* sodium permanganate (space group No. 14), chromium atom occupying a manganese lattice site, substituted fraction x = 1/4: r2SCAN total spin moment per cell 1 μ_B, highest spin magnetic moment among all atomic sites 0.644 μ_B
* bismuth monobromide (space group No. 2), tin atom occupying a bismuth lattice site (site 3 of 4), substituted fraction x = 1/16: r²SCAN+D3(BJ) total spin moment per cell 1 μ_B, highest spin magnetic moment among all atomic sites 0.276 μ_B
* MgO₅V₂ (space group No. 63), copper atom occupying a vanadium lattice site, substituted fraction x = 1/12: r²SCAN+D3(BJ) total spin moment per cell 10 μ_B, highest spin magnetic moment among all atomic sites 0.781 μ_B
* stannite Cu₂SiTe₄Zn (space group No. 121), cobalt atom occupying a zinc lattice site, substituted fraction x = 1/4: PBEsol (remark: doubtful: the moment doesn't fit the electron count, so bands are partly filled on this k-mesh) total spin moment per cell 2.538 μ_B, highest spin magnetic moment among all atomic sites 1.742 μ_B
* Cs2CaH4 (space group I4/mmm), neutral Ca interstitial, 35-atom cell: WC total spin moment per cell 0.000 μ_B, highest spin magnetic moment among all atomic sites 0.000 μ_B
* delafossite copper aluminum oxide (space group No. 166), phosphorus atom occupying a copper lattice site, substituted fraction x = 1/13: PBEsol total spin moment per cell 2 μ_B, highest spin magnetic moment among all atomic sites 0.310 μ_B
* ZrGeSiN4 (space group I212121), Bi substituting for Ge, 1 in 4: rev-vdW-DF2 (remark: doubtful) total spin moment per cell 0.279 μ_B, highest spin magnetic moment among all atomic sites 0.054 μ_B
* S₇Ta₂TeW₂ (space group No. 1), vanadium atom occupying a tantalum lattice site (4-fold site), substituted fraction x = 1/4: HISS total spin moment per cell 3.12 μ_B, highest spin magnetic moment among all atomic sites 1.714 μ_B